Simulation summary

| Formula | Space group | Case | Functional | Remark | Result |
|---|---|---|---|---|---|
| triclinic HgZn5S4Se2 | P1, #1 | substitutional Mg on the Zn site (MgZn) (site 1 of 5), sublattice concentration 1/10 | HSE | doubtful: it includes the strain energy of another functional's geometry | ΔE_sub -1.18 eV |
| orthorhombic Sc4In3N7 | Imm2, #44 | substitutional O on the N site (ON) (site 3 of 7), sublattice concentration 1/14 | HSE | doubtful: it includes the strain energy of another functional's geometry | ΔE_sub -2.11 eV |
| GdVO4 | I41/amd | (100) surface, 7.2 Å film | GGA-PBEsol | - | valence band maximum below the vacuum level 7.28 eV |
| rhombohedral Ca2Pt3Zn | R-3m, #166 | neutral missing Ca atom (VCa), 24-atom simulation cell, with respect to the elemental phases | HSE | doubtful: it includes the strain energy of another functional's geometry | E_form 2.05 eV |
| rhombohedral RbLi2BiCl6 | R-3, #148 | (11-20)-oriented surface, film 9.9 angstroms in thickness | HSE | - | specific surface energy 0.16 J/m2 |
| Y3Pd2 | P4/mbm | - | HISS | - | average DOS within approximately ±0.2 eV of the Fermi level 0.579 states/eV per atom |
| monoclinic K2Li3Br5 | C2/m, #12 | neutral F at an interstitial site (F(i)), calculated in a cell of 30 atoms | r²SCAN | - | total spin moment per cell 1 μ_B; maximum atom-resolved spin moment 0.337 μ_B |
| rhombohedral Sc4Ag2CuAl | R-3m, #166 | substitutional Zn on the Ag site (ZnAg), sublattice concentration 1/8 | r²SCAN | - | average DOS within approximately ±0.4 eV of the Fermi level 0.722 states/eV per atom |
| ScHfRhZn | F-43m | Ag substituting for Rh, 1 in 8 | HSE | doubtful: it includes the strain energy of another functional's geometry | ΔE_sub 2.03 eV |
| rhombohedral Sr2P | R-3m, #166 | (11-20)-oriented surface, film 6.7 angstroms in thickness | HSE | - | average DOS within approximately ±0.2 eV of the Fermi level 0.525 states/eV per atom |
| IrPd3In4 | P4/mmm | neutral Pd-on-In antisite (next to 6 In, 4 Ir and 4 Pd), 32-atom cell, from the pure elements | r2SCAN+SOC | doubtful: it includes the strain energy of another functional's geometry | E_form 0.54 eV |
| tetragonal Hf2TiSiO8 | I-4m2, #119 | substitutional Sb on the Ti site (SbTi), sublattice concentration 1/4 | AM05 | - | total spin moment per cell 1 μ_B; maximum atom-resolved spin moment 0.280 μ_B |
| rhombohedral Mg2PbMnO6 | R3, #146 | neutral missing O atom (VO) (site 2 of 2), calculated in a cell of 40 atoms | EV93 | - | total spin moment per cell 12 μ_B; maximum atom-resolved spin moment 2.785 μ_B |
| orthorhombic MgZn2O3 | Pmn21, #31 | neutral missing Mg atom (VMg), calculated in a cell of 48 atoms | mBEEF | - | total spin moment per cell 2.001 μ_B; maximum atom-resolved spin moment 0.278 μ_B |
| monoclinic NiAg8In5 | Pm, #6 | neutral missing In atom (VIn) (site 5 of 5), 28-atom simulation cell, with respect to the elemental phases | SevenNet-l3i5 (machine-learned potential) | - | E_form 0.48 eV |
| MgHgPbGeAs4 | C2 | - | r²SCAN | - | a 8.609 Å; cell parameter along the b axis 11.78 Å; c lattice constant 6.089 Å; density 6.115 g/cc; mean nearest-neighbour distance 2.530 Å; avg. distance from Pb to its 4 NNs 2.718 Å |
| tetragonal FePdP | P4/nmm, #129 | (100)-oriented surface, film 10.8 angstroms in thickness | PBEsol+SOC | - | magnetization M 0.32 μB per atom |
| monoclinic K2HgCl4 | C2/m, #12 | (010)-oriented surface, film 6.2 angstroms in thickness | r²SCAN | - | conduction band minimum below the vacuum level 3.31 eV |
| trigonal CrTi2MoN4 | P3m1, #156 | - | r²SCAN | doubtful: it includes the strain energy of another functional's geometry | ΔHf -1.03 eV atom⁻¹ |
| tetragonal Ca2PtZn3Ga4 | P-4m2, #115 | neutral Pt-on-Ga antisite (PtGa) (site 2 of 3), 30-atom simulation cell, with respect to the elemental phases | r2SCAN+SOC | doubtful: it includes the strain energy of another functional's geometry | E_form -0.96 eV |
| Ca2GeS4 | P21 | neutral S vacancy (site 1 of 4), 28-atom cell | GW (G0W0@r2SCAN) | - | calculated maximum bandgap in the neighbourhood of the Fermi energy 3.814 eV; calculated ε(lowest unoccupied) − ε(highest occupied) 3.814 eV |
| tetragonal MoAl | P4/nmm, #129 | - | r²SCAN | - | V/N 15.2 Å^3/atom |
| trigonal La6RhSb2 | P31m, #157 | substitutional Pb on the Sb site (PbSb), sublattice concentration 1/6 | HSE | doubtful: it includes the strain energy of another functional's geometry | ΔE_sub 1.33 eV |
| orthorhombic SnSi3CGe3 | Amm2, #38 | - | r²SCAN | - | calculated Eg 0.00 eV |